r²SCAN+rVV10 run on clean Ru(0001), surface Ru atom (bonded to 9 Ru, and to 2 C of the adsorbate; 0.1 Å above the adsorbate-free surface's top heavy atom) beside intact adsorbed Ru(acac)3, areal coverage of 0.63 per square nanometer (remark: partly dissociated, with a bond stretched by over 18%) finished: smallest bonded Ru–Ru distance = 2.59 angstrom, longest Ru–Ru bond length = 2.86 angstrom, minimum substrate–adsorbate bond length d(Ru–C) = 2.18 angstrom, largest Ru(surface)–C(adsorbate) bond distance = 2.24 angstrom
DFT (PBEsol) run on amorphous InGaZnO₄ slab bearing 6.9 OH per square nanometer of surface, band of the N-H stretch of hydrogen-bonded NH bonded to C and Si (one mode per cell) at the reacting site before the step O-H* + O-SiH2(NHtBu)* → (O)2SiH2* + tBuNH2 (earlier: SiH2(NHtBu)2 binds at O-H and loses NHtBu as tBuNH2), A_cell = 1.2 nm² (remark: one small patch, and a learned potential made the glass) finished: avg. bond length (stretching bonds) = 1.038 angstrom
r²SCAN+rVV10 run on layered hexagonal (held flat) Zn0.67Mg0.33O with Ca on 4.17% of the cation sites, stress-free, one quasi-random Zn30Mg16Ca2O48 cell finished: mean net Bader charge of Zn = 1.30 e, mean net Bader charge of Mg = 1.74 e, mean net Bader charge of Ca = 1.50 e, mean net Bader charge of O = -1.45 e
r²SCAN molecular dynamics run on Sb2 Te3, Te PKA, tetradymite-type (R-3m), 3-fold Sb coordination of the PKA, 140 atoms, 0 K, r2SCAN+rVV10 lattice constants, PKA direction [0.93 -1 0.07 -0.01] in four-index hexagonal notation, 36° from the nearest PKA→neighbour bond vector, passing 1.8 Å from the Sb atom 2.4 Å along its path, one run with E_PKA = 8.29 eV finished: PE at 8.04 fs, referenced to the perfect lattice = 0.16 eV, PE at 11.25 fs, referenced to the perfect lattice = 0.33 eV, PE at 17.79 fs, referenced to the perfect lattice = 0.89 eV, PE at 24.63 fs, referenced to the perfect lattice = 1.77 eV, PE at 36.03 fs, referenced to the perfect lattice = 3.10 eV, PE at 54.51 fs, referenced to the perfect lattice = 3.12 eV
DFT (r2SCAN) run on heavily doped GaSb (F-43m) with 3.12% substitution of Ga by B ([B] = 5.5×10²⁰ cm⁻³), periodic dopant array, charge state q = 0, cell fixed to the undoped r2SCAN+rVV10 lattice, no SOC (remark: not checked against measurements) finished: no. of free carriers per dopant (host conduction or valence band) = 0.00
rev-vdW-DF2 run on I_Si in TiSi(210) (Si/Ti-terminated, site depth 3.4 Å), in the b < c < a setting (remark: this method missed its lab check on pure metals) finished: I_Si defect formation energy with chemical potentials fixed by gas-phase HI minus ½ H₂ for I and the elemental solid for Si = 3.64 eV, impurity segregation energy, E(this site) − E(same site type 5.0 Å deep) = 0.04 eV
r²SCAN+rVV10 on rescaled rev-vdW-DF2 geometries run on Pd occupying a single Si vacancy 3.5 Å below the δ-Ni₂Si(100) surface with Ni termination, lattice parameters b < a < c (remark: the same calculation in rev-vdW-DF2 missed its lab check on pure metals; the clean slab may be magnetic) finished: Pd-for-Si substitution energy vs. solid palladium and silicon = 2.45 eV
r²SCAN+rVV10 run on a-SiCN:H with 21 at.% H (modeled as Si₄₆N₃₂C₂₆H₂₈), reaction Si-N + H2 → Si-H + H-N of one molecule with one Si-N bond, at one 1.81 Å bond picked as typical, with the attacked Si bonded to 3 N and 1 C, and the leaving N to 3 Si at angles of 113° and 121° to the bond, at the transition state (remark: the glass is a bond-switching model; other bonds change too) finished: attacked-Si Bader charge = 2.97 e, net Bader charge on the departing N = -2.12 e, q_Bader(attacking H of the molecule) = -0.49 e, atoms-in-molecules (AIM) net charge of the transferred hydrogen = 0.32 e